Simulation summary

crystal	space group	functional	shear modulus [GPa]	Young's modulus [GPa]
CsAg2Cl3	Immm	r2SCAN+rVV10	9	23
Li2RhGe	F-43m	r2SCAN meta-GGA	41.9	110